GaN, magnesium-zinc pair (Mg_Ga–Zn_Ga), charge 0, spin 1, about Cs symmetry, nucleus: N with 3 Ga at 1.92 to 1.94 Å and 1 Zn at 2.01 Å, 3.22 Å from the atom with the most spin, mean of 2 alike by HSE (remark: probably depends on the cell's size; the sign means little, as η is near 1) → ¹⁴N quadrupole coupling constant e²qQ/h 0.41 MHz, quadrupolar asymmetry parameter η_Q 0.96
AlN, boron-scandium pair (B_Al–Sc_Al), charge -1, spin 1/2, about C1 symmetry, nucleus: N with 1 B at 1.55 Å, 2 Al at 1.91 to 1.93 Å and 1 Sc at 2.11 Å, 2.11 Å from the atom with the most spin by r2SCAN on HSE06 geometries → ¹⁴N quadrupole coupling constant e²qQ/h -1.66 MHz, atomic spin population (Voronoi partitioning) 0.055 electrons